Computed values

formula & symmetry & case & method & remark & ionization potential [eV] \\
\hline
BaMgO$_{5}$Y$_{2}$(100) & Immm & 3.8 Å film & HSE12 & - & 5.34 \\
LiO$_{4}$PZn(100) & I$\bar{4}$ & 11.8 Å film & LDA & - & 7.90 \\
Zn2SiO4 & I-42m & (100) surface, 4.7 Å film & r2SCAN & - & 7.89 \\
CaPPt(110) & Pmc2$_{1}$ & 11.5 Å film & r2SCAN & - & 3.52 \\
C$_{3}$Mg$_{2}$(100) & Pnnm & 7.9 Å film & PBEsol+D3(BJ) & - & 4.62 \\
CdS$_{2}$SeZn$_{2}$(10$\bar{1}$0) & P6$_{3}$mc & 6.8 Å film & HSEsol & - & 6.46 \\
Ge3SSeTe(010) slab & Cm, no. 8 & 7.9 Å film & r2SCAN & - & 4.95 \\
ordered PtS$_{1.5}$Se$_{0.5}$ & Cm & 2D slab, 1 layer & r²SCAN+D3(BJ)+SOC & doubtful & 6.50 \\